Relaxed structures from a DFT study of C2H4 adsorbed on Si-terminated NiSi2(111) precovered with 15.6 Si per nm²

They can include metastable forms and reference structures, such as a clean host or a free molecule. Learned potentials proposed many of the starting structures, and made any amorphous part.

A slab (C2H4Ni36Si90), relaxed in rev-vdW-DF2 with the first 54 atoms held:
132
Lattice="11.5344 0 0 -5.7672 9.9891 0 0 0 30" pbc="T T F"
Si 0 2.22 6
Si 3.845 2.22 6
Si 7.69 2.22 6
Si -1.922 5.55 6
Si 1.922 5.55 6
Si 5.767 5.55 6
Si -3.845 8.879 6
Si 0 8.879 6
Si 3.845 8.879 6
Ni 1.922 1.11 6.785
Ni 5.767 1.11 6.785
Ni 9.612 1.11 6.785
Ni 0 4.44 6.785
Ni 3.845 4.44 6.785
Ni 7.69 4.44 6.785
Ni -1.922 7.769 6.785
Ni 1.922 7.769 6.785
Ni 5.767 7.769 6.785
Si 0 0 7.57
Si 3.845 0 7.57
Si 7.69 0 7.57
Si -1.922 3.33 7.57
Si 1.922 3.33 7.57
Si 5.767 3.33 7.57
Si -3.845 6.659 7.57
Si 0 6.659 7.57
Si 3.845 6.659 7.57
Si 1.922 1.11 9.139
Si 5.767 1.11 9.139
Si 9.612 1.11 9.139
Si 0 4.44 9.139
Si 3.845 4.44 9.139
Si 7.69 4.44 9.139
Si -1.922 7.769 9.139
Si 1.922 7.769 9.139
Si 5.767 7.769 9.139
Ni 0 0 9.924
Ni 3.845 0 9.924
Ni 7.69 0 9.924
Ni -1.922 3.33 9.924
Ni 1.922 3.33 9.924
Ni 5.767 3.33 9.924
Ni -3.845 6.659 9.924
Ni 0 6.659 9.924
Ni 3.845 6.659 9.924
Si 0 2.22 10.709
Si 3.845 2.22 10.709
Si 7.69 2.22 10.709
Si -1.922 5.55 10.709
Si 1.922 5.55 10.709
Si 5.767 5.55 10.709
Si -3.845 8.879 10.709
Si 0 8.879 10.709
Si 3.845 8.879 10.709
Si -1.895 3.299 12.26
Si 1.95 3.315 12.287
Si 5.793 3.313 12.286
Si -3.824 6.645 12.275
Si 0.03 6.64 12.281
Si 3.87 6.646 12.286
Si -5.753 9.984 12.26
Si -1.898 9.983 12.279
Si 1.954 9.977 12.27
Ni -1.895 5.499 13.046
Ni -3.845 8.886 13.045
Ni 0.02 2.204 13.063
Ni 3.872 2.204 13.092
Ni 7.728 2.199 13.062
Ni 1.945 5.535 13.094
Ni 5.8 5.535 13.088
Ni 0.04 8.874 13.068
Ni 3.873 8.877 13.063
Si -1.911 7.747 13.715
Si 1.936 1.105 13.871
Si 5.811 1.107 13.872
Si 9.646 1.097 13.892
Si 0.028 4.409 13.876
Si 3.875 4.427 13.892
Si 7.716 4.405 13.874
Si 1.968 7.763 13.865
Si 5.782 7.762 13.865
Si 0.039 2.196 15.418
Si 7.749 2.19 15.42
Si -1.886 5.484 15.393
Si 5.829 5.535 15.444
Si -3.838 8.874 15.389
Si 0.056 8.862 15.413
Si 3.891 8.869 15.42
Si 3.892 2.185 15.456
Si 1.957 5.53 15.457
Ni -1.913 7.721 15.959
Ni 1.953 1.104 16.24
Ni 5.84 1.093 16.238
Ni 0.049 4.394 16.25
Ni 1.986 7.756 16.23
Ni 5.795 7.754 16.245
Ni 9.67 1.085 16.278
Ni 3.899 4.418 16.253
Ni 7.735 4.386 16.261
Si -0.05 6.686 16.812
Si -1.88 9.854 16.801
Si -3.736 6.668 16.865
Si -1.865 3.312 17.02
Si 1.978 3.312 17.006
Si 5.809 3.301 17.01
Si 3.889 6.635 17.002
Si -5.703 9.966 17.015
Si 1.973 9.961 17.002
Si 5.773 7.8 18.642
Si 9.663 1.127 18.686
Si 1.885 1.169 18.69
Si 5.898 1.179 18.676
Si 0.038 4.373 18.695
Si 7.725 4.418 18.651
Si 3.883 4.453 18.68
Si 2.055 7.824 18.668
Si -1.858 9.974 19.137
Si 0.029 6.707 19.158
Si 7.652 6.632 19.525
Si 0.017 0.003 19.664
Si 7.771 0.03 19.671
Si -1.899 3.32 19.671
Si 1.965 3.345 19.677
Si 5.829 3.354 19.669
Si 3.913 6.683 19.653
Si -1.873 7.796 20.003
C -3.829 6.643 21.483
C -2.526 7.443 21.783
H 7.748 5.612 21.869
H 6.807 7.121 21.902
H -2.729 8.383 22.317
H -1.804 6.868 22.381

A slab (C2H4Ni36Si90), relaxed in rev-vdW-DF2 with the first 54 atoms held:
132
Lattice="11.5344 0 0 -5.7672 9.9891 0 0 0 30" pbc="T T F"
Si 0 2.22 6
Si 3.845 2.22 6
Si 7.69 2.22 6
Si -1.922 5.55 6
Si 1.922 5.55 6
Si 5.767 5.55 6
Si -3.845 8.879 6
Si 0 8.879 6
Si 3.845 8.879 6
Ni 1.922 1.11 6.785
Ni 5.767 1.11 6.785
Ni 9.612 1.11 6.785
Ni 0 4.44 6.785
Ni 3.845 4.44 6.785
Ni 7.69 4.44 6.785
Ni -1.922 7.769 6.785
Ni 1.922 7.769 6.785
Ni 5.767 7.769 6.785
Si 0 0 7.57
Si 3.845 0 7.57
Si 7.69 0 7.57
Si -1.922 3.33 7.57
Si 1.922 3.33 7.57
Si 5.767 3.33 7.57
Si -3.845 6.659 7.57
Si 0 6.659 7.57
Si 3.845 6.659 7.57
Si 1.922 1.11 9.139
Si 5.767 1.11 9.139
Si 9.612 1.11 9.139
Si 0 4.44 9.139
Si 3.845 4.44 9.139
Si 7.69 4.44 9.139
Si -1.922 7.769 9.139
Si 1.922 7.769 9.139
Si 5.767 7.769 9.139
Ni 0 0 9.924
Ni 3.845 0 9.924
Ni 7.69 0 9.924
Ni -1.922 3.33 9.924
Ni 1.922 3.33 9.924
Ni 5.767 3.33 9.924
Ni -3.845 6.659 9.924
Ni 0 6.659 9.924
Ni 3.845 6.659 9.924
Si 0 2.22 10.709
Si 3.845 2.22 10.709
Si 7.69 2.22 10.709
Si -1.922 5.55 10.709
Si 1.922 5.55 10.709
Si 5.767 5.55 10.709
Si -3.845 8.879 10.709
Si 0 8.879 10.709
Si 3.845 8.879 10.709
Si 0.029 -0.001 12.264
Si -1.901 3.32 12.282
Si 1.946 3.284 12.275
Si 5.795 3.324 12.28
Si 0.025 6.628 12.282
Si 3.876 6.643 12.28
Si -3.818 6.656 12.284
Si -1.9 9.985 12.264
Si 1.947 9.983 12.275
Ni 1.959 5.484 13.045
Ni 0.004 8.868 13.043
Ni 0.009 2.199 13.088
Ni 3.881 2.204 13.09
Ni 7.716 2.206 13.083
Ni -1.895 5.541 13.087
Ni 5.793 5.55 13.091
Ni -3.819 8.889 13.05
Ni 3.89 8.889 13.06
Si 1.949 7.741 13.673
Si 1.942 1.11 13.881
Si 5.801 1.085 13.866
Si 9.632 1.103 13.912
Si 0.022 4.413 13.877
Si 3.886 4.416 13.887
Si 7.716 4.429 13.884
Si -1.917 7.771 13.858
Si 5.811 7.781 13.861
Si 3.899 2.2 15.434
Si 7.744 2.199 15.438
Si 1.979 5.446 15.399
Si -1.879 5.556 15.449
Si 5.803 5.583 15.445
Si 0.047 8.841 15.389
Si -3.81 8.915 15.403
Si 3.878 8.876 15.416
Si 0.008 2.199 15.453
Ni 1.97 7.652 15.892
Ni -1.913 7.769 16.217
Ni 5.835 7.8 16.219
Ni 5.854 1.025 16.255
Ni 1.966 1.126 16.253
Ni 9.605 1.068 16.33
Ni 0.034 4.402 16.255
Ni 3.922 4.403 16.316
Ni 7.731 4.436 16.268
Si 5.837 3.276 16.841
Si 0.099 6.687 16.84
Si 3.84 6.695 16.854
Si 0.042 0.017 16.994
Si -1.887 3.333 17.023
Si 1.97 3.346 17.027
Si -3.817 6.678 16.991
Si 1.972 9.74 16.952
Si -1.898 9.981 16.961
Si 5.688 1.382 18.553
Si 1.883 1.369 18.675
Si 9.583 1.44 18.722
Si 0.081 4.716 18.657
Si 7.733 4.698 18.679
Si -1.994 8.046 18.652
Si 5.819 8.056 18.663
Si 3.849 4.665 18.767
Si 1.907 8.582 19.109
Si 3.762 7.044 19.236
Si 0.079 7.059 19.246
Si -0.024 0.292 19.628
Si 3.812 0.286 19.596
Si 5.823 3.566 19.573
Si -1.823 3.701 19.642
Si 1.924 3.575 19.688
Si -3.845 6.936 19.662
Si 7.564 0.836 19.882
C 6.156 2.96 21.382
C 7.224 1.833 21.502
H 5.181 2.594 21.743
H 8.195 2.263 21.802
H 6.43 3.824 22.009
H 6.933 1.12 22.29

A slab (Ni36Si90), relaxed in rev-vdW-DF2 with the first 54 atoms held:
126
Lattice="11.5344 0 0 -5.7672 9.9891 0 0 0 30" pbc="T T F"
Si 0 2.22 6
Si 3.845 2.22 6
Si 7.69 2.22 6
Si -1.922 5.55 6
Si 1.922 5.55 6
Si 5.767 5.55 6
Si -3.845 8.879 6
Si 0 8.879 6
Si 3.845 8.879 6
Ni 1.922 1.11 6.785
Ni 5.767 1.11 6.785
Ni 9.612 1.11 6.785
Ni 0 4.44 6.785
Ni 3.845 4.44 6.785
Ni 7.69 4.44 6.785
Ni -1.922 7.769 6.785
Ni 1.922 7.769 6.785
Ni 5.767 7.769 6.785
Si 0 0 7.57
Si 3.845 0 7.57
Si 7.69 0 7.57
Si -1.922 3.33 7.57
Si 1.922 3.33 7.57
Si 5.767 3.33 7.57
Si -3.845 6.659 7.57
Si 0 6.659 7.57
Si 3.845 6.659 7.57
Si 1.922 1.11 9.139
Si 5.767 1.11 9.139
Si 9.612 1.11 9.139
Si 0 4.44 9.139
Si 3.845 4.44 9.139
Si 7.69 4.44 9.139
Si -1.922 7.769 9.139
Si 1.922 7.769 9.139
Si 5.767 7.769 9.139
Ni 0 0 9.924
Ni 3.845 0 9.924
Ni 7.69 0 9.924
Ni -1.922 3.33 9.924
Ni 1.922 3.33 9.924
Ni 5.767 3.33 9.924
Ni -3.845 6.659 9.924
Ni 0 6.659 9.924
Ni 3.845 6.659 9.924
Si 0 2.22 10.709
Si 3.845 2.22 10.709
Si 7.69 2.22 10.709
Si -1.922 5.55 10.709
Si 1.922 5.55 10.709
Si 5.767 5.55 10.709
Si -3.845 8.879 10.709
Si 0 8.879 10.709
Si 3.845 8.879 10.709
Si -1.896 3.295 12.264
Si 1.948 3.315 12.289
Si 5.794 3.314 12.289
Si -3.831 6.639 12.275
Si 0.035 6.639 12.277
Si 3.871 6.644 12.289
Si -5.757 9.983 12.263
Si -1.898 9.988 12.275
Si 1.966 9.984 12.264
Ni -1.9 5.496 13.046
Ni -3.85 8.882 13.041
Ni 0.058 8.887 13.047
Ni 0.017 2.199 13.066
Ni 3.874 2.203 13.094
Ni 7.727 2.198 13.067
Ni 1.944 5.537 13.096
Ni 5.797 5.532 13.094
Ni 3.871 8.874 13.066
Si -1.898 7.756 13.642
Si 1.935 1.105 13.865
Si 5.812 1.109 13.876
Si 9.642 1.092 13.9
Si 0.028 4.402 13.869
Si 3.871 4.424 13.894
Si 7.713 4.401 13.876
Si 1.969 7.762 13.869
Si 5.778 7.76 13.865
Si 0.034 2.186 15.429
Si 7.747 2.185 15.431
Si -1.881 5.476 15.389
Si -3.837 8.873 15.382
Si 0.084 8.878 15.389
Si 3.89 8.865 15.429
Si 3.893 2.184 15.459
Si 1.959 5.527 15.46
Si 5.822 5.525 15.459
Ni -1.873 7.739 15.859
Ni 1.957 1.091 16.237
Ni 0.044 4.392 16.244
Ni 5.8 7.748 16.238
Ni 1.984 7.753 16.243
Ni 5.834 1.093 16.253
Ni 9.664 1.079 16.285
Ni 3.891 4.412 16.253
Ni 7.737 4.389 16.253
Si -3.69 6.691 16.773
Si -0.057 6.691 16.77
Si -1.874 9.837 16.772
Si -1.874 3.312 17.033
Si 1.967 3.301 17.006
Si 5.812 3.303 17.018
Si 3.891 6.633 17.006
Si -5.705 9.952 17.026
Si 1.96 9.954 17.033
Si 1.925 1.104 18.689
Si 5.831 1.102 18.703
Si 9.646 1.089 18.69
Si 0.024 4.393 18.693
Si 3.875 4.42 18.68
Si 7.726 4.387 18.704
Si 1.974 7.769 18.693
Si 5.773 7.769 18.689
Si -3.627 6.744 19.116
Si -0.159 6.75 19.113
Si -1.888 9.757 19.114
Si 1.948 3.305 19.634
Si 3.878 6.647 19.634
Si -5.751 9.979 19.649
Si -1.885 3.28 19.662
Si 5.806 3.305 19.66
Si 1.983 9.979 19.661
Si -1.893 7.752 20.453
